Computed values

r2SCAN+rVV10 gives Pt(MeCp)Me3 adsorbed on aminated monoclinic HfO2(001), with 3.8 bridging NH2 and 3.8 bridging OH per nm² (molecular adsorption, coverage 0.95 nm⁻²) (remark: the surface is metastable, as it has a lower form) a surface deformation energy of 0.01 eV, an E_def(adsorbate) of 0.05 eV, an interaction energy of the deformed adsorbate and surface of -0.75 eV and a nonlocal dispersion contribution to the adsorption energy of -0.53 eV.